Calculated properties

Compound	Space group	Functional	Result	experiment
NaOH·H₂O	Pbca	r2SCAN+rVV10	formation energy from the elements -1.30 eV per atom	formation enthalpy = -732.7 kJ/mol for NaOH(H2O) (298 K)
Sr3Rh4Al12	P63/mmc	r²SCAN	R at λ = 450 nm 52 %; R at λ = 550 nm 47 %; R at λ = 633 nm 43 %; R at λ = 650 nm 43 %	-